r²SCAN run on LiBC (lithium borocarbide) (space group P63/mmc), (11-20) surface, 8.2 Å film finished: mean distance to the nearest neighbour = 1.744 Å, distance between the film's outermost nuclei = 7.598 Å, shortest distance between two atoms = 1.398 Å
r²SCAN run on (010)-oriented Ge2Bi2Se5 surface (space group Cm), 8.6 Å film finished: mean distance to the nearest neighbour = 2.602 Å, distance between the film's outermost nuclei = 5.755 Å, shortest distance between two atoms = 2.492 Å
r²SCAN run on RuRh4Al5 (space group P4/mmm), (101) surface, 11.7 Å film finished: mean distance to the nearest neighbour = 2.488 Å, distance between the film's outermost nuclei = 10.86 Å, shortest distance between two atoms = 2.414 Å
GGA-PBEsol run on CaPd2NiGa4 intermetallic (space group R-3m), (10-10) surface, 6.0 Å film finished: mean distance to the nearest neighbour = 2.513 Å, distance between the film's outermost nuclei = 5.262 Å, shortest distance between two atoms = 2.305 Å